Simulation summary

formula & symmetry & method & result \\
\hline
Sc6MnCo5 & Immm & r²SCAN & mean Bader charge (Sc) 1.41 e; mean Bader charge (Mn) -0.87 e; mean Bader charge (Co) -1.52 e \\
Na4ScIn3Si8O24 & C2 & r²SCAN & mean Bader charge (Na) 0.89 e; mean Bader charge (Sc) 2.16 e; mean Bader charge (In) 2.06 e; mean Bader charge (Si) 3.33 e; mean Bader charge (O) -1.61 e \\
ZrP2Se6 & P42/m & r2SCAN+rVV10 & mean Bader charge (Zr) 2.00 e; mean Bader charge (P) 0.42 e; mean Bader charge (Se) -0.47 e \\
ScFeRu2C & P4/mmm & r²SCAN & mean Bader charge (Sc) 1.59 e; mean Bader charge (Fe) 0.41 e; mean Bader charge (Ru) -0.40 e; mean Bader charge (C) -1.19 e \\